DFT results

tetragonal Cu2RhPt in I-4m2, No. 119
functional: DFT (PBE)
magnetization M: 0.16 Bohr magnetons per atom